{"formula": "MnFe2Pd3Ni6", "sg": "Pm", "case": "-0.75% uniaxial strain along [001]", "xc": "DFT-PBEsol", "DOS near EF (about ±0.4 eV) [states/eV per atom]": 0.777, "spin polarization near EF [%]": -40.27, "largest on-site spin moment [μ_B]": 3.434, "strain energy per atom [meV per atom]": 0.436, "uniaxial stress σ (positive in tension) [GPa]": -1.563}
{"formula": "rhombohedral Co1 Ni1 Pd1 Si8 W1", "sg": "R3m, rhombohedral", "xc": "r2SCAN+rVV10", "DOS near EF (about ±0.4 eV) [states/eV per atom]": 0.236}
{"formula": "scheelite-type yttrium chromate(V)", "case": "(001) biaxial strain, ε∥ = +2%, ε⊥ = 0", "xc": "PW91", "DOS near EF (about ±0.4 eV) [states/eV per atom]": 0.355, "spin polarization near EF [%]": 94.29, "largest on-site spin moment [μ_B]": 0.916}
{"formula": "rhombohedral Cu7 Mo6", "sg": "R-3m, rhombohedral", "case": "(0001) biaxial strain, ε∥ = +3%, ε⊥ = 0", "xc": "LDA (VWN)", "DOS near EF (about ±0.4 eV) [states/eV per atom]": 0.867}
{"formula": "rhombohedral Mo1 S8 Sn3", "sg": "R-3m, rhombohedral", "case": "(11-20) biaxial strain, ε∥ = -3.6%, ε⊥ = 0", "xc": "DFT-PBE", "DOS near EF (about ±0.4 eV) [states/eV per atom]": 0.359, "spin polarization near EF [%]": 45.03, "largest on-site spin moment [μ_B]": 1.258, "strain energy per atom [meV per atom]": 20.30, "average in-plane stress (tensile positive) [GPa]": -3.750}
{"formula": "monoclinic Si7 Sn5", "sg": "Cm, monoclinic", "case": "+2% biaxial strain parallel to (001)", "xc": "DFT-PBEsol", "DOS near EF (about ±0.4 eV) [states/eV per atom]": 0.099, "strain energy per atom [meV per atom]": 8.443, "average in-plane stress (tensile positive) [GPa]": 2.591}
{"formula": "Li2MnTa3O8", "sg": "R3m", "case": "+3% uniaxial strain along [0001]", "xc": "rSCAN", "DOS near EF (about ±0.4 eV) [states/eV per atom]": 0.269, "spin polarization near EF [%]": 8.36, "largest on-site spin moment [μ_B]": 4.340}
{"formula": "monoclinic Te4 V1", "sg": "C2/c, monoclinic", "xc": "rev-vdW-DF2", "DOS near EF (about ±0.4 eV) [states/eV per atom]": 0.524}
{"formula": "tetragonal B2 Cr1 Fe4 Si1", "sg": "I4/mcm, tetragonal", "case": "under 5 GPa", "xc": "DFT-PBE", "DOS near EF (about ±0.4 eV) [states/eV per atom]": 0.924, "spin polarization near EF [%]": -16.61, "largest on-site spin moment [μ_B]": 1.289}
{"formula": "tetragonal Co9 Nb1 Ta2", "sg": "P4/mmm, tetragonal", "xc": "DFT (LDA)", "DOS near EF (about ±0.4 eV) [states/eV per atom]": 1.046}
{"formula": "hexagonal Ti1 Zn2", "sg": "P6_3/mmc, hexagonal", "case": "at the lattice parameters of TiMn2", "xc": "WC", "DOS near EF (about ±0.4 eV) [states/eV per atom]": 0.669, "spin polarization near EF [%]": -16.99, "largest on-site spin moment [μ_B]": 0.820}
{"formula": "PdSe2", "sg": "Pa-3", "case": "started as Pbca", "xc": "rVV10", "DOS near EF (about ±0.4 eV) [states/eV per atom]": 0.589, "G_VRH [GPa]": 17.00, "Young's modulus E in the Hill approximation [GPa]": 47.72, "C11 [GPa]": 97.30, "C12 [GPa]": 75.23, "C44 [GPa]": 22.72}